Calculated properties

At the HISS level, interstitial H in amorphous In-Ga oxide (In:Ga = 1:2) (180-atom sample no. 3) (remark: a learned potential made the glass; not checked against measurements) shows a position of the (+1/-1) defect level below the bottom of the conduction band (energetically most favourable site for each charge, hydride centres only at -1) of -0.37 eV and a defect level +1/-1 below EC (positive = below the CBM), with each charge state at its minimum-energy site of -0.25 eV.

At the B3LYP-D4/C-PCM level, the second intermediate in the aqueous cleavage of the Si-N bond of Si(OSiH3)(NH2)2-NHSiH3 (a cluster model of silicon oxynitride) by acid hydrolysis with H3O⁺ (3 further explicit waters, etchant at 1 mol/L, associative path; at this point: adduct) shows a r(Si–N_leaving) of 1.731 Å.

According to ωB97M-V//ωB97X-D3(BJ), the gas-phase dissociation BCl3(NHMe2) → BCl3 + HNMe2 (remark: not checked against measurements) has a D_0 of 1.36 eV.

At the r2SCAN level, a Zn atom (bonded to 4 O and 1 H; to 4 O without the defect; 2.19 Å from the defect) at interstitial H (charge -1; as H on metal; nearest metals In at 1.8 Å, Zn at 2.2 Å, Zn at 2.9 Å, Zn at 2.9 Å and Ga at 3.1 Å) in In-Ga-Zn oxide (amorphous, 1:3:2 metal atomic ratio) (remark: not checked against measurements; a learned potential made the glass; usually not the lowest form at this charge; includes a lasting rearrangement of the glass; without the cell's charged background, about 0.2 eV higher per unit of positive charge; with the core hole its sign may differ) shows a Zn 1s binding energy shift without final-state effects, relative to the Zn average in the defect-free film of 0.43 eV and a defect-induced initial-state shift in the Zn 1s binding energy of the same atom of -0.09 eV.

At the DD-RSH-CAM level, interstitial Co in anatase TiO2 (I41/amd) shows a shortest Co–O bond length, q = +5 of 1.77 Å, a shortest Co–O bond length, q = +4 of 1.81 Å, a shortest Co–O bond length, q = +3 of 1.84 Å, a shortest Co–O bond length, q = +2 of 1.94 Å and a shortest Co–O bond length, q = +1 of 1.95 Å.

At the PBEsol level, perovskite BaTiO3 with 2 Y for Ba and 1 Ba vacancy in 8 formula units (lowest arrangement found, stress-free, space group P4mm) (remark: not checked against measurements; functionals give different forms of the perovskite cell) shows a lowest Γ-point optical phonon frequency (39-atom cell, no LO-TO splitting) of 70 cm⁻¹ and a frequency of the hardest optical Γ mode in the 39-atom cell with no LO-TO correction of 809 cm⁻¹.

According to r2SCAN+rVV10, the C54 TiSi2(001) / one sheet of h-BN / C54 TiSi2(001) junction (listed from the bottom up, matched at 1:4:1 surface cells, strained by up to 2.8%, each crystal's close-packed rows turned from the last one's by 29° then 29°, with a the shortest axis and c the longest, taking the sheet's zigzag rows) (remark: an idealized interface) has a net Bader charge of the lower TiSi2 layer normalised by area of 0.6 e/nm², a net Bader charge per area of the h-BN of -1.2 e/nm² and a Bader net charge per unit area, upper TiSi2 of 0.6 e/nm².

At the harmonic transition-state theory on r2SCAN+rVV10//rev-vdW-DF2 level, cyclo[CCHCHCH(O)CHCH]_ads → cyclo[CCCHCH(O)CHCH]_ads + H_ads at the molybdenum (110) surface (remark: the same calculation in rev-vdW-DF2 missed its lab check on barriers) shows a log₁₀ of the forward rate constant kf (s⁻¹) at 200 °C of 9.9, a log₁₀ of the forward rate constant kf (s⁻¹) at 300 °C of 10.4, a log₁₀ of the forward rate constant kf (s⁻¹) at 400 °C of 10.8 and a log10(k_rev/s⁻¹) at 300 °C, per site at unit coverages of 3.9.

At the PBE0-D3(BJ)//ωB97X-D3(BJ) level, the loss of NH3 from HfF2(NH3) to give HfF2 in the gas phase (remark: not checked against measurements; the spin-orbit correction may lower a closed shell slightly too much) shows a D_0 of 0.94 eV.

At the ωB97M-V//ωB97X-D3(BJ) level, the gas-phase dissociation ZnMe(NSi2H6) → ZnMe + NSi2H6 (remark: not checked against measurements) shows a D_0 of 4.08 eV.

At the HSE06 on r2SCAN geometries level, an In atom (neighbours O at 2.02, 2.02, 2.07 and 2.09 Å; nearest metal Ga at 3.37 Å; 5.76 Å from the defect) at interstitial H (charge 0; as a hydroxyl; nearest metals Ga at 2.1 Å, Ga at 2.4 Å, In at 2.7 Å, Ga at 2.7 Å and Ga at 3.3 Å) in a-InGaO (In:Ga = 1:5) (remark: a learned potential made the glass; this form is never the stable one in HSE06) shows a local s spin magnetization inside the PAW sphere of 0.001 electrons, a p-orbital spin population in the atom's PAW sphere of 0.000 electrons and a nd↑ − nd↓ in the atom's PAW sphere of 0.000 electrons.

At the LC-ωPBE-D3(BJ)/SMD//B3LYP-D4 level, the aqueous cleavage of the Si-N bond of Si(NH2)(OH)2-NH2 (a cluster model of silicon nitride) by water (3 further explicit waters, in pure water, a second alternative to the lowest path found, associative path) (remark: this method missed its lab check; ωB97M-V's Si-N barriers are far below those from measured etch rates) shows an overall free-energy barrier ΔG‡ (25 °C, largest climb from the reactants or any earlier minimum) of 56.2 kJ mol⁻¹.

At the PBEsol + Landauer transport level, interstitial oxygen in the Σ5 (310)[001] symmetrical tilt boundary of L1_2-ordered Al3Sc (solute concentration per unit boundary area: 0.95 nm⁻²) (remark: the same calculation in r2SCAN missed its lab check on pure metals' clean boundaries; may not be converged) shows an excess specific resistance relative to the clean boundary of 0.040 fΩ m², an area-specific resistance of 1.80 fΩ m², a mean electron reflectivity of 51.1 % and a Landauer conductance per unit cross-sectional area of 0.2844 ×10¹⁵ S/m².

At the PBE0-D3(BJ) on r2SCAN+rVV10 geometries level, one CO2 molecule in non-crystalline silicon oxycarbide containing 9 atom % C but no H (simulation cell Si42C10O64) (at the minimum-energy site of one simulation cell, centre 2.91 Å from the closest atom of the guest-free glass, closest contact C···O = 2.93 Å) (remark: not checked against measurements; the glass is a bond-switching model; for the intact gas, which may also react with the glass) shows an incorporation energy relative to the isolated gas species (negative if bound) of -0.49 eV.

At the PBE0-D3(BJ)//ωB97X-D3(BJ) level, the process TaOF(g) + e⁻ → TaO(g) + F⁺(g) + 2e⁻ (remark: not checked against measurements) shows a thermodynamic threshold energy at 0 K of 23.37 eV.

At the RPBE-D3//r2SCAN+rVV10 level, hexafluoroacetylacetone (enol) adsorbed on β-Si3N4(0001) with 6.0 F and 6.0 NH per nm² (not dissociated, surface concentration 0.67E14 cm-2) (remark: not checked against measurements) shows an adsorption energy (negative if bound) of -0.43 eV.

According to r2SCAN+rVV10, a vacuum-separated HfO2 (100) slab containing 6 cation planes and constructed from the antipolar orthorhombic structure (space group Pbca) (reference cell for hkl: 10.0 × 5.2 × 5.0 Å, adsorbate loading per face: 2 H2O per 26 Å²) (remark: not checked against measurements) has a ⟨d_bond⟩ in cation layer 1 from the surface (both faces averaged) of 2.119 Å, a ⟨d_bond⟩ in cation layer 2 from the surface (both faces averaged) of 2.133 Å and a ⟨d_bond⟩ in cation layer 3 from the surface (both faces averaged) of 2.132 Å.

According to LAK on r2SCAN geometries, an In atom (neighbours O at 2.10, 2.11, 2.18, 2.21 and 2.32 Å; nearest metal In at 3.09 Å; 2.02 Å from the defect) at an O vacancy (charge +1; the missing O was bonded to 2 In and 1 Ga; nearest metals Ga at 1.7 Å, In at 2.0 Å, In at 2.1 Å, In at 3.1 Å and Ga at 3.2 Å) in In-Ga-Zn oxide (amorphous, 4:2:3 metal atomic ratio) (remark: a learned potential made the glass; this form is never the stable one in HSE06) has a local s spin magnetization inside the PAW sphere of 0.019 electrons, a p-orbital spin population in the atom's PAW sphere of 0.026 electrons and a nd↑ − nd↓ in the atom's PAW sphere of 0.010 electrons.

According to r2SCAN, an O atom (bonded to 1 In, 1 Ga and 1 Zn; 3.87 Å from the defect) at interstitial H (charge -1; as H on metal; nearest metals In at 1.7 Å, Ga at 2.9 Å, In at 2.9 Å, Ga at 3.4 Å and Ga at 3.5 Å) in a-InGaZnO4 at a low density of 5.53 g/cm³ (remark: not checked against measurements; a learned potential made the glass; usually not the lowest form at this charge; includes a lasting rearrangement of the glass; without the cell's charged background, about 0.2 eV higher per unit of positive charge; with the core hole its sign may differ) has an O 1s binding energy shift without final-state effects, relative to the O average in the defect-free film of -0.18 eV and a defect-induced initial-state shift in the O 1s binding energy of the same atom of 0.22 eV.

At the harmonic transition-state theory on RPBE//rev-vdW-DF2 level, the reaction Ta(NH2)I2* → Ta(NH2)I* + I* on N-terminated ε-TaN(10-11) shows a log₁₀ of the forward rate constant kf (s⁻¹) at 200 °C of 10.7, a log₁₀ of the forward rate constant kf (s⁻¹) at 300 °C of 11.0, a log₁₀ of the forward rate constant kf (s⁻¹) at 400 °C of 11.2 and a log10(k_rev/s⁻¹) at 300 °C, per site at unit coverages of 5.9.

According to transition-state theory on optB88-vdW//r2SCAN+rVV10, (dimethylamino)trimethylsilane adsorbed on hydroxylated monoclinic ZrO2(-111) facet bearing 4.5 bridging OH groups per square nanometer (simulation cell cross-section 1.33 nm²) (remark: not checked against measurements; includes a rearrangement of the surface) has an Arrhenius activation energy Ea,des for desorption of the intact molecule, T = 250 °C of 1.03 eV, a log10[k_des,mol (s⁻¹)] at 150 °C of 6.7, a log10[k_des,mol (s⁻¹)] at 250 °C of 9.1, a log10[k_des,mol (s⁻¹)] at 350 °C of 10.7 and a log10[k_des,mol (s⁻¹)] at 450 °C of 11.8.

According to optB88-vdW//rev-vdW-DF2, the N(CH3)2/ScSi(010) adlayer (Sc/Si-terminated substrate, cell axes c < a < b) (cell cross-section 1.16 nm^2) (remark: not checked against measurements; the surface itself rearranges; a forced packing, past saturation; the program warned about an electronic state) has an average formation energy per adsorbate at a coverage of 6.9 nm⁻², relative to gas-phase CH4, NH3 and H2 of 1.47 eV.

At the DD-RSH-CAM level, a Ta interstitial defect in Pb2ZrTiO6 (R3m) (remark: the guest may have taken a host atom's site; this charge state isn't settled) shows a shortest Ta–O bond length, q = +5 of 1.90 Å, a shortest Ta–O bond length, q = +4 of 1.91 Å and a shortest Ta–O bond length, q = +3 of 1.90 Å.

At the r2SCAN + transition-state theory with r2SCAN vibrations level, Ni–vacancy pair on the Al sublattice in Ni5Al3 (Cmmm) (a < b setting) (remark: this method missed its lab check on diffusion in compounds; a lower path may exist; a lower form of the defect may exist) shows a lg D of the migrating defect in the [100] direction (a axis), D in cm² s⁻¹, 300 °C of -19.9.

According to r2SCAN, Ru on Rh's site at the antiphase boundary on (110) in RhAl (Pm-3m) (with a shift of 1/2[1-11], after sliding sideways from the ideal structure) (remark: not checked against measurements) has a ΔE_seg (site adjacent to the fault plane, nearest position, negative = segregation favored) of 0.674 eV and an E_seg at the most stable site near the fault, negative for binding of 0.153 eV.

At the HISS level, F-decorated O vacancy near the interface of amorphous HfO2 on amorphous InGaZn4O7 (d_int = 0.6 Å (in a-InGaZn4O7, from interface #1)) (remark: one site in one model; not checked against measurements) shows an energy gain on capture of a free F atom (positive if bound) without change of the charge state +1 of 6.35 eV.

According to DLPNO-CCSD(T)/CBS//B3LYP-D4 plus ωB97M-V/SMD solvation with no outer waters, [WO4]²⁻(aq) + HF(aq) ⇌ [WO3F(OH)]²⁻(aq) (remark: not checked against measurements, and ωB97M-V/SMD's mean absolute error on binding constants is 8.1 log units) has a log K at 25 °C of 3.1.

At the LDA level, a rutile TiO2/HfO2 (110) superlattice (2 then 2 cation planes per repeat, cell relaxed to zero stress and then held fixed, P-1 symmetry, axes referred to ideal rutile with a ≤ b, one domain, 0 K) (remark: the same calculation in r2SCAN+rVV10 missed its lab check; undoped rutile TiO2 comes out much too soft) shows a lowest principal static dielectric constant of 24.5, an intermediate principal value of the static permittivity tensor of 43.4 and a max. principal static k-value of 83.1.

At the HSE06 (relaxed in HSE06) level, interstitial Cl in amorphous In-Ga oxide (In:Ga = 2:1) (at a site where it rests at charge -1 as a chloride ion, with Cl bonded to In at 2.47 Å, Ga at 2.70 Å, In at 2.83 Å, Fermi level at the conduction band minimum, against ½Cl2) (remark: a learned potential made the glass; not checked against measurements; one site in one model; includes a lasting rearrangement of the glass) shows an energy required to form the defect in charge state -1 of -0.31 eV.

At the transition-state theory on r2SCAN+rVV10 level, the reaction C4H11O3Si* + H* → Si(nBu)(OH)3 at a full inhibitor layer of butyltrihydroxysilane (bound by Si(nBu)(OH)3 + H* → SiC4H11O2* + H2O; 2.8 per nm²) on amorphous SiO2 with 4.1 OH/nm² (simulation cell cross-section 1.45 nm²) (remark: this method missed its lab check on layers' densities and losses; a higher saddle may lie on the way; one patch of a glass that a learned potential made; the saddle covers only part of the step; the slab has a lower form) shows an Arrhenius activation energy of the forward reaction at 250 °C of 1.83 eV, a log10 A_fwd (pre-exponential in s⁻¹, T = 250 °C) of 13.9, a common logarithm of the forward-reaction rate coefficient in s⁻¹ at 250 °C of -3.7 and a log10 of the backward rate constant (s⁻¹) at 250 °C of 10.6.

According to ωB97M-V//r2SCAN+rVV10, the reaction Hf* + 4 F* + 2 Sn(acac)2(g) → Hf vacancy + HfF2(acac)2(g) + 2 SnF(acac)(g) at a top Hf atom (originally bonded to 6 F) on amorphous-phase HfF4 (1.39 nm^2 surface supercell) (remark: r2SCAN+rVV10 missed its lab check on which materials etch; one site of one small amorphous model) has an overall reaction energy per atom removed of 2.00 eV.

At the LDA on r2SCAN+rVV10 geometries level, an O-site vacancy at the (010)-plane 180° domain wall in Pca2₁ orthorhombic Hf0.5Zr0.5O2 (with the tetragonal pattern reversed and the polar layers in register, which is locally Pbca, cations ordered in planes that alternate along c, at +1% biaxial strain across the polar axis, charge 0, defect at (0.25, 0.25, 0.25) of the non-polar parent's cell, 4-fold O site, one defect per 53 Å² of wall, wall moving with oxygen crossing the cation plane) (remark: not checked against measurements) shows an activation energy for the domain wall to step through the defect (easier direction) of 0.812 eV, a domain-wall step barrier through the defect, harder direction of 0.817 eV, an overall migration barrier of the domain wall past the defect in the easier direction of 0.817 eV, an overall DW propagation barrier across the defect site (harder direction) of 0.821 eV and a domain-wall propagation barrier in the absence of the defect, at equal wall area of 0.783 eV.